## the reaction CH3N(CH3)CH2CH2NCH3* → CH3N(CH3)CH2CHNCH3* + H* on Ni/Si-terminated NiSi(111)
rev-vdW-DF2 results
C-H bond length in the transition state (breaking bond): 1.67 Å
magnitude of the imaginary frequency at the transition state in the rigid-slab approximation: 849 cm^-1
transition-state net Bader charge of the adsorbate: -0.90 e
ZPE correction to the forward barrier: -0.17 eV